Calculated properties

Compound  Space group  Theory  Result
Be₂MgCl₆  C2  HSE06  computed least direct gap 7.23 eV
Cs2CdTiSe4  Imm2  r²SCAN  volume 36.7 Å³ per atom
SrHg4  Imma  r²SCAN  net moment 0.00 μB per atom
AlMgSi  Pnma  PBE  energy of formation -0.05 eV per atom